DFT results

gas-phase ion-pair formation e⁻ + GaMe(vinyl) → Ga(vinyl)⁺ + CH3⁻ + e⁻ by ωB97M-V//ωB97X-D3(BJ) (remark: not checked against measurements) => reaction threshold energy from thermochemistry at 0 K 9.19 eV
a-In-Zn-O (cation ratio In:Zn = 1:3), Zn atom (bonded to 4 O; 3.88 Å from the defect) at an O vacancy holding two H (charge 0; as two H on metals; the missing O was bonded to 1 In and 3 Zn; nearest metals Zn at 2.1 Å, Zn at 2.1 Å, Zn at 2.3 Å, In at 2.3 Å and Zn at 3.2 Å) by r²SCAN (remark: not checked against measurements; a learned potential made the glass; with the core hole its sign may differ) => initial-state chemical shift of the Zn 1s binding energy from its mean in the defect-free film -0.10 eV, Zn 1s binding energy shift in the initial-state approximation, relative to the same atom without the defect 0.01 eV
SiMe3Cl adsorbed on Mo(110), with half a layer of O in threefold hollows (2×1), coverage 0.89 per nm², intact by r2SCAN+rVV10 (remark: not checked against measurements; at best metastable, as a reacted form is lower in r2SCAN+rVV10) => adsorption energy E_ads (negative = exothermic) -0.73 eV
Ge(111) with a monolayer of H (one on each outermost Ge atom), etch step (*Ge)SiHF2 + HF(g) → *GeH + SiHF3(g) (HF breaking the last Si-Ge back bond), 1.25 nm² slab model by r2SCAN+rVV10 (remark: its k-points omit Γ, so the gap may be too wide) => E_HOMO − E_vac of the slab before reaction -4.89 eV, lowest unoccupied orbital energy of the initial slab on the absolute vacuum scale -3.41 eV, highest occupied eigenvalue of the reacted slab, referenced to the vacuum level, with no gas-phase products present -4.69 eV
adsorbed Co monomer on Cu(111) stretched biaxially by 1.5% by r2SCAN+rVV10 => adatom–Cu bond length (shortest) at the lowest-barrier diffusion transition state 2.31 Å, zTS − z_top(clean) for the lowest-barrier hop 1.78 Å, net atomic charge from Bader analysis at the saddle of the easiest hop 0.19 e, size of the adatom's Hirshfeld spin moment at the activated state of the easiest hop 2.14 Bohr magnetons
dissociation step *AlH(CH3)2 → *AlH(CH3) + *CH3 on the Al-terminated (001) facet of theta-phase CuAl2 by rev-vdW-DF2 (remark: this method puts whole depositions too far uphill) => reaction energy at infinite separation of the adsorbed species -0.07 eV
tetragonal YBi2Cu2O4Se2 (I4/mmm), at the r2SCAN equilibrium geometry by r2SCAN with spin–orbit coupling + Boltzmann transport with a constant relaxation time (remark: the same calculation in r2SCAN missed its lab check on Hall coefficients for a constant mean free path; so anisotropic that a polycrystal's value can lie far from the mean; numerically unsure, as it hardly conducts in one direction) => ordinary low-field Hall coefficient RH for B ∥ a at 295 K (negative for electrons) -1.88 ×10⁻¹⁰ m³/C, low-field ordinary Hall coeff. (295 K, B ∥ c, n-type negative) 6.60 ×10⁻¹⁰ m³/C, 295 K ordinary Hall coeff. (low field, avg. over directions, − for electrons, + for holes) 0.949 ×10⁻¹⁰ m³/C
gas-phase dissociative ionization e⁻ + SiMe3(tBu) → SiMe2(tBu)⁺ + CH3 + 2 e⁻ by PBE0-D3(BJ)//ωB97X-D3(BJ) (remark: not checked against measurements) => reaction threshold energy from thermochemistry at 0 K 9.86 eV